Calculated properties

1. SnGeSi5C (#82): r²SCAN ρ_calc 3.833 g cm⁻³, average nearest-neighbor distance 2.128 Å, lattice parameter a 5.367 Å, c 10.34 Å, average distance between Ge and its 4 nearest neighbours 2.394 Å, average distance between Sn and its 4 nearest neighbours 2.592 Å
2. YSeS (#1): HSE ρ_calc 4.489 g cm⁻³, average nearest-neighbor distance 2.593 Å, avg. NN distance (S) 2.485 Å, avg. NN distance (Se) 2.507 Å
3. GaZr3HfSi (#5): r²SCAN ρ_calc 7.734 g cm⁻³, average nearest-neighbor distance 2.786 Å, lattice parameter a 5.336 Å, b-axis length 9.439 Å, c 5.394 Å, cell angle beta (conventional cell) 119.6 degrees
4. CsNaLaRuO6 (F-43m): r²SCAN ρ_calc 5.232 g cm⁻³, average nearest-neighbor distance 2.164 Å, average distance between Cs and its 12 nearest neighbours 3.033 Å, average distance between Na and its 12 nearest neighbours 3.033 Å
5. Hf3TiTa4Si4 (Amm2): r²SCAN ρ_calc 11.26 g cm⁻³, average nearest-neighbor distance 2.699 Å, lattice parameter a 5.384 Å, b-axis length 5.383 Å, c 14.44 Å, average distance between Ti and its 5 nearest neighbours 2.745 Å
6. Lu4Te3SO3 (#5): r²SCAN ρ_calc 8.209 g cm⁻³, average nearest-neighbor distance 2.426 Å, lattice parameter a 6.023 Å, b-axis length 13.19 Å, c 6.024 Å, cell angle beta (conventional cell) 100.6 degrees
7. NiCu3Co (#8): r²SCAN ρ_calc 9.107 g cm⁻³, average nearest-neighbor distance 2.462 Å, lattice parameter a 7.651 Å, b-axis length 3.637 Å, c 5.391 Å, cell angle beta (conventional cell) 131.5 degrees
8. Cu2IrCoHf2Sc2 (#115): GGA-PBEsol ρ_calc 10.66 g cm⁻³, average nearest-neighbor distance 2.743 Å, average distance between Ir and its 8 nearest neighbours 2.773 Å, average distance between Co and its 8 nearest neighbours 2.733 Å